DFT results

reaction [Cu(H$_2$O)$_4$]⁺ + C$_2$H$_2$N$_3$⁻ ⇌ [Cu(C$_2$H$_3$N$_3$)(OH)] + 3 H$_2$O in aqueous solution, ligand, in any protonation state: 1,2,4-triazole by ωB97M-V/SMD//B3LYP-D4 with 12 explicit outer waters plus a DLPNO-CCSD(T) correction found without them (remark: the same calculation in ωB97M-V/SMD missed its lab check; the method's mean absolute error on like measurements is 2.3 log units) => log10 K$_{assoc}$ at T = 25 °C 10.1
clean NiSi(010) slab (Miller indices referred to the Pnma cell with b shortest), C atom (bonded to H, 2 C and Co; one of 2 alike) of intact adsorbed CoCp(CO)2, adsorbed at a surface density of 0.89 × 10¹⁴ per cm² by PBEsol ΔSCF on r2SCAN+rVV10 geometries (remark: not checked against measurements; the thin slab distorts; the surface is metastable, as it has a lower form; partly dissociated, with a bond stretched by over 18%; a bond of the surface opens) => core-level C 1s binding-energy shift (relative to C bonded to H, 2 C and Co in gaseous CoCp(CO)2, after adding the adsorbate-free surface's work function) -2.10 eV
gas-phase dissociative ionization e⁻ + SiCl2(NMe2)2 → SiCl(NMe2)2⁺ + Cl + 2 e⁻ by PBE0-D3(BJ)//ωB97X-D3(BJ) (remark: not checked against measurements) => thermochemical reaction threshold ΔE(0 K) 10.68 eV
gaseous B(allyl)Cl2, name: (allyl)dichloroborane by ωB97M-V//ωB97X-D3(BJ) => carbon 2p content of the orbital vacated by vertical electron removal 88 %, rms radius of the orbital vacated by ionization without geometry relaxation 1.6 Å
bare GaN(10-10), etch step (*N)2(*NCl)GaCl → the surface without it + GaCl(g) (GaCl leaving; once the site has reacted with 1 Cl2), 0.99 nm² cell by HSE06-D3(BJ)//r2SCAN+rVV10 (remark: not checked against measurements) => reaction energy E$_{rxn}$ with the separated products as the final state 7.04 eV
α-Al2O3 in R-3c, Zn on Al's site, charge 0, spin 1/2, about C1 symmetry, nucleus: O with 3 Al at 1.85 to 1.96 Å and 1 Zn at 1.92 Å, 3.94 Å from the atom with the most spin by HSE06 hybrid DFT => ¹⁷O principal hyperfine coupling constant (smallest in magnitude) 2.50 MHz, intermediate-magnitude principal value of the ¹⁷O hyperfine tensor 2.61 MHz, ¹⁷O principal hyperfine coupling constant (largest in magnitude) -85.2 MHz, core correction A$_{1c}$ to the ¹⁷O Fermi-contact hyperfine coupling 24.4 MHz
clean Ir(111), Cl atom (bonded to 3 Ir of the surface) of the adsorbed product of the step BCl3 → BCl2* + Cl*, adsorbed at a surface density of 0.98 × 10¹⁴ per cm² by r2SCAN on r2SCAN+rVV10 geometries (remark: the product may have lower forms) => Bader effective charge of chlorine in the ground state -0.35 e, q$_{Bader}$(Cl) with the core hole (hole charge included) 0.02 e, adsorbate's uptake of Bader electrons in response to core ionisation (overstates the charge transfer) 0.67
BC* dissociation into B* and C* on the Al-terminated Al$_3$Ta(110) surface by optB88-vdW//rev-vdW-DF2 (remark: not checked against measurements) => energy of reaction with all species adsorbed separately 1.61 eV
δ-AuSn, single-crystalline, specularity parameter p = 0, average over crystal orientations by r2SCAN + a Boltzmann size-effect model (remark: not checked against measurements; its bulk resistivity comes from a calculation that missed its lab check) => resistivity of a 5 nm wide square wire at 295 K 33.7 micro-ohm cm, resistivity of a 10 nm wide square wire at 295 K 22.5 micro-ohm cm, resistivity of a 20 nm wide square wire at 295 K 16.9 micro-ohm cm, resistivity of a 50 nm wide square wire at 295 K 13.7 micro-ohm cm
single gas-phase pair of neutral P and Fe atoms, lowest-energy state found, zero impact parameter, as a function of c.m. collision energy by scalar-relativistic Hartree-Fock (remark: not checked against measurements) => classical turning point at 1000 eV 0.461 Å, classical turning point at 3000 eV 0.3048 Å
monoclinic (P21/c) ZrO2 with Mg on 3.12% of the cation sites and compensating vacancies on 1.56% of the O sites, clamped to the polar phase's (111) plane at -1% biaxial strain, in its own lowest orientation, one quasi-random Zr31MgO63 cell by DFT (PBEsol) (remark: not checked against measurements; the monoclinic phase is strongly distorted) => mean static relative permittivity at constant strain 26.1, static permittivity normal to the film at fixed strain, with its long axis at about 55° to the film's normal, its twofold axis at about 55° to the film's normal and the normal within its acute angle 24.7, average high-frequency dielectric constant ε$_∞$ 5.24, lowest principal static κ at fixed strain 18.7, intermediate principal static dielectric constant (strain-clamped) 24.8, largest principal static dielectric constant at fixed strain 34.8
ML GeSe (structure type: SnS), ε$_{xx}$ = ε$_{yy}$ = -1%, uniform P → −P switching in a fixed cell by DFT (PBEsol) (remark: not checked against measurements) => switching energy barrier 16.68 meV per 4-atom cell